When the reaction Ru(tmm)(CO)3 → RuC7H6O3(CH3)* (in which the surface's Si-C bond parts, with what it took from the surface in brackets; Ru(tmm)(CO)3 = tricarbonyl(trimethylenemethane)ruthenium) on a-SiO$_{2}$ substrate with 4.1 Si-CH$_{3}$ sites per square nanometre (cell footprint 1.45 nm², gas pressure set to 10 Pa) is calculated with transition-state theory on ωB97M-V//r2SCAN+rVV10 (remark: r2SCAN+rVV10 missed its lab check on sticking probabilities; may include the release of crowding strain; one patch of a glass that a learned potential made; the saddle may be that of another motion; the slab may have a lower form; with estimated vibrations), the log10 of the net rate per site in s⁻¹, ignoring competing reactions (150 °C) is -37.9, the log10 of the net rate per site in s⁻¹, ignoring competing reactions (250 °C) is -30.3, the log10 of the net rate per site in s⁻¹, ignoring competing reactions (350 °C) is -25.1 and the log10 of the net rate per site in s⁻¹, ignoring competing reactions (450 °C) is -21.3.